formula, symmetry, method, remark, Pugh ratio (K/G), longitudinal wave speed cL [km/s], transverse wave speed cT [km/s], average sound speed v_avg [km/s], ΘD [K], minimum phonon thermal conductivity [W/m·K]
AuMg2Pd, No. 225, r²SCAN, "metallic, and in good metals electrons carry most of the heat", 2.95, 4.05, 1.96, 2.20, 257, 0.68
Ag2AlSc3, No. 123, r²SCAN, "metallic, and in good metals electrons carry most of the heat", 2.21, 5.12, 2.72, 3.04, 335, 0.80
Al2GaSrZn, No. 107, r²SCAN, "metallic, and in good metals electrons carry most of the heat", 1.18, 5.51, 3.47, 3.82, 416, 0.93
Cd3MgO4, No. 65, r²SCAN, -, 2.45, 5.67, 2.92, 3.27, 422, 1.2
Sc4Sr, No. 139, r²SCAN, "metallic, and in good metals electrons carry most of the heat", 1.70, 4.72, 2.71, 3.01, 289, 0.59
Zr2Pd2Cu2GaAl, P-4m2, r²SCAN, "metallic, and in good metals electrons carry most of the heat", 4.73, 4.87, 1.98, 2.24, 266, 0.78
O8P2SrZr, No. 2, r²SCAN, -, 1.51, 5.86, 3.48, 3.85, 487, 1.3
Cr2MnO8, No. 147, r²SCAN+U+rVV10, -, 1.09, 4.52, 2.90, 3.18, 404, 1.0
Pt7Zr, No. 139, r²SCAN, "metallic, and in good metals electrons carry most of the heat", 3.33, 4.26, 1.97, 2.22, 264, 0.72
Hf2Mn3W, No. 166, r²SCAN, "metallic, and in good metals electrons carry most of the heat", 1.95, 4.80, 2.65, 2.95, 352, 0.90
CrO6RhSn, No. 102, r²SCAN+U, -, 2.21, 7.52, 4.00, 4.47, 603, 1.8
SrGeSeO6, P312, r²SCAN, -, 1.95, 6.44, 3.55, 3.96, 507, 1.4